{"formula": "a-Ge38In12Te50", "xc": "r²SCAN", "remark": "a learned potential made the glass", "static dielectric constant": 30.0}
{"formula": "a-Si0.84Ca0.16OxNy (N/(N+O) = 0.18)", "xc": "r2SCAN+rVV10", "remark": "a learned potential made the glass", "density [g/cm³]": 2.553, "E-modulus [GPa]": 87.5, "cation coordination number (mean)": 4.27, "average bond length d_avg [angstrom]": 1.813, "ΔEf [eV atom⁻¹]": -2.64}
{"formula": "a-Ge20Si25Sn13Te42", "xc": "r2SCAN with HSE06's shift", "remark": "a learned potential made the glass; this method failed a lab check: Tauc gap, between like materials", "calculated Tauc-plot optical bandgap [eV]": 0.716}
{"formula": "amorphous Zr55Si37La8 oxide", "xc": "r²SCAN", "remark": "a learned potential made the glass", "static dielectric constant": 15.2}
{"formula": "a-As24Ga9S55.6Se11.4", "xc": "a learned potential", "density [g/cm³]": 3.151, "total atom concentration [atoms/nm³]": 37.15, "mean number of nearest neighbours per atom": 2.448}
{"formula": "a-La2O3-Al2O3-ZrO2-HfO2 (17.4 mol% ZrO2, 13 mol% Al2O3 and 8.7 mol% HfO2, balance La2O3)", "xc": "r²SCAN", "remark": "a learned potential made the glass", "static dielectric constant": 23.5}
{"formula": "a-Si0.62Mg0.38OxNy (N/(N+O) = 0.07)", "xc": "r²SCAN", "remark": "a learned potential made the glass", "formation energy E_f [eV atom⁻¹]": -2.759}
{"formula": "B22Fe73P5 amorphous alloy", "xc": "r²SCAN", "remark": "a learned potential made the glass", "density [g/cm³]": 7.158, "mean number of nearest neighbours": 12.1, "average bond length d_avg [angstrom]": 2.456, "ΔEf [eV atom⁻¹]": -0.0370}
{"formula": "B27Co5Fe63Nb5 amorphous alloy", "xc": "r²SCAN", "remark": "a learned potential made the glass", "density [g/cm³]": 7.348, "mean number of nearest neighbours": 12.0, "average bond length d_avg [angstrom]": 2.451, "ΔEf [eV atom⁻¹]": -0.0152}
{"formula": "a-ZrO2-Al2O3-Bi2O3 (21.7 mol% Al2O3 and 18.2 mol% Bi2O3, balance ZrO2)", "xc": "r2SCAN+rVV10", "remark": "a learned potential made the glass", "density [g/cm³]": 5.939, "E-modulus [GPa]": 101, "cation coordination number (mean)": 5.62, "average bond length d_avg [angstrom]": 2.105, "ΔEf [eV atom⁻¹]": -2.95}
{"formula": "amorphous Al52Hf33Zr15 oxynitride with 25% N", "xc": "r2SCAN+rVV10", "remark": "a learned potential made the glass", "density [g/cm³]": 6.040, "E-modulus [GPa]": 160, "cation coordination number (mean)": 5.13, "average bond length d_avg [angstrom]": 1.993, "ΔEf [eV atom⁻¹]": -2.93}
{"formula": "amorphous Al71Si24Hf5 oxide", "xc": "r2SCAN with HSE06's shift", "remark": "a learned potential made the glass", "calculated Tauc-plot optical bandgap [eV]": 5.98, "n(633 nm)": 1.647}
{"formula": "amorphous Al55Zr24Si16Hf5 oxide", "xc": "r2SCAN with HSE06's shift", "remark": "a learned potential made the glass", "calculated Tauc-plot optical bandgap [eV]": 5.48, "n(633 nm)": 1.805}
{"formula": "a-HfO2-Sc2O3-La2O3 (23.5 mol% Sc2O3 and 10.7 mol% La2O3, balance HfO2)", "xc": "r2SCAN+rVV10", "remark": "a learned potential made the glass", "density [g/cm³]": 7.134, "E-modulus [GPa]": 120, "cation coordination number (mean)": 6.30, "average bond length d_avg [angstrom]": 2.179, "ΔEf [eV atom⁻¹]": -3.77}
{"formula": "a-Ge18Sb6Se63Sn13", "xc": "r2SCAN with HSE06's shift", "remark": "a learned potential made the glass; this method failed a lab check: Tauc gap, between like materials", "calculated Tauc-plot optical bandgap [eV]": 1.29}
{"formula": "amorphous Hf oxynitride with 42% N", "xc": "r²SCAN", "remark": "a learned potential made the glass", "static dielectric constant": 24.2}
{"formula": "a-SiO2-Al2O3-La2O3-TiO2 (19 mol% Al2O3, 7.6 mol% La2O3 and 6.3 mol% TiO2, balance SiO2)", "xc": "r²SCAN", "remark": "a learned potential made the glass", "static dielectric constant": 7.61}
{"formula": "a-As16Ga10Te74", "xc": "r2SCAN+rVV10", "remark": "a learned potential made the glass", "density [g/cm³]": 5.529, "E-modulus [GPa]": 20.8, "mean number of nearest neighbours": 2.59, "average bond length d_avg [angstrom]": 2.715, "ΔEf [eV atom⁻¹]": 0.0143}
{"formula": "amorphous Sn54Si30In8Mg8 oxide", "xc": "r²SCAN", "remark": "a learned potential made the glass", "static dielectric constant": 11.1}
{"formula": "a-Se73Si27", "xc": "r²SCAN", "remark": "a learned potential made the glass", "static dielectric constant": 6.04}
{"formula": "a-Si0.87Ti0.07Mg0.06OxNy (N/(N+O) = 0.39)", "xc": "a learned potential", "density [g/cm³]": 2.696, "total atom concentration [atoms/nm³]": 78.94, "mean coordination number (CN) of cations": 4.084}
{"formula": "a-Si0.39Al0.3Mg0.19Ta0.12OxNy (N/(N+O) = 0.2)", "xc": "HSE06", "remark": "a learned potential made the glass", "calculated bandgap with tail states [eV]": 4.27}
{"formula": "amorphous Si73P16B11 oxide", "xc": "r2SCAN+rVV10", "remark": "a learned potential made the glass", "density [g/cm³]": 2.254, "E-modulus [GPa]": 56.7, "cation coordination number (mean)": 3.91, "average bond length d_avg [angstrom]": 1.588, "ΔEf [eV atom⁻¹]": -2.79}
{"formula": "a-HfO2-MgO (47 mol% MgO, balance HfO2)", "xc": "r²SCAN", "remark": "a learned potential made the glass", "static dielectric constant": 16.4}
{"formula": "amorphous Si74Ta26 oxynitride with 31% N", "xc": "a learned potential", "density [g/cm³]": 3.981, "total atom concentration [atoms/nm³]": 70.89, "mean coordination number (CN) of cations": 4.26}
{"formula": "a-Ge30S32Si38", "xc": "r²SCAN", "remark": "a learned potential made the glass", "static dielectric constant": 12.8}
{"formula": "amorphous Ge29Sn8Se42S21", "xc": "r2SCAN with HSE06's shift", "remark": "a learned potential made the glass; this method failed a lab check: Tauc gap, between like materials", "calculated Tauc-plot optical bandgap [eV]": 1.67}
{"formula": "a-In0.69Sn0.2Ga0.11O1.6", "xc": "r2SCAN with HSE06's shift", "remark": "a learned potential made the glass", "calculated Tauc-plot optical bandgap [eV]": 2.12, "n(633 nm)": 2.114}
{"formula": "amorphous Co81Nb11P8", "xc": "r²SCAN", "remark": "a learned potential made the glass", "density [g/cm³]": 8.621, "mean number of nearest neighbours": 12.4, "average bond length d_avg [angstrom]": 2.555, "ΔEf [eV atom⁻¹]": -0.0138}
{"formula": "a-Ge7P12Sb26Se55", "xc": "r2SCAN with HSE06's shift", "remark": "a learned potential made the glass; this method failed a lab check: Tauc gap, between like materials", "calculated Tauc-plot optical bandgap [eV]": 1.35}
{"formula": "amorphous SiO2/Al2O3-doped HfO2 (13.1 mol% SiO2 and 9.3 mol% Al2O3)", "xc": "r2SCAN with HSE06's shift", "remark": "a learned potential made the glass", "calculated Tauc-plot optical bandgap [eV]": 5.70, "n(633 nm)": 1.972}
{"formula": "a-As27Ge14Se10.6Te48.4", "xc": "a learned potential", "density [g/cm³]": 5.073, "total atom concentration [atoms/nm³]": 30.40, "mean number of nearest neighbours per atom": 2.62}